First-principles data

1. diamond cubic elemental silicon, Zn-C pair (ZnSi–CSi), charge -2, C3v symmetry, local vibrational mode: the only one, 2-fold degenerate: RPBE at r2SCAN's lattice harmonic vibrational frequency (64-site supercell, single k-point) 668 cm^-1
2. low quartz (silicon(IV) oxide), C-B pair (CO–BSi), charge 0, C1 symmetry, local vibrational mode: the 2nd highest of 3, shared by the defect's C and B: PBEsol at r2SCAN's lattice (remark: its lab check passed, but had no case like this) harmonic frequency ω 1334 cm^-1
3. NH₂/NH-terminated β-Si₃N₄(0001) (6.0 NH₂ nm⁻², 6.0 NH nm⁻²), band of the skeletal bend at CH bonded to two C and Hf (mixed with the bend of CH bonded to two C and Hf; 2 modes per cell) at the reacting site after the step N-H* + Hf(MeCp)2Me(OMe) → N-Hf(MeCp)2(OMe)* + CH4, 1.5 nm² cell: DFT-PBEsol (remark: such values missed their lab check in r2SCAN+rVV10; the product may have lower forms) intensity-weighted mean harmonic frequency 838 cm^-1
4. hydroxylated (1̄11) face of monoclinic-phase HfO₂ with singly coordinated OH at 2.3 nm⁻² and bridging OH at 2.3 nm⁻², band of the skeletal bend at N bonded to two C, Hf and Si (mixed with the skeletal bend at Si bonded to two C, N and O; one mode per cell) at the reacting site after the step O-H* + SiMe2(NMe2)2 → O-SiMe2(NMe2)* + HNMe2, 1.3 nm² cell: DFT-PBEsol (remark: such values missed their lab check in r2SCAN+rVV10; the product may have lower forms) harmonic frequency ω 446 cm^-1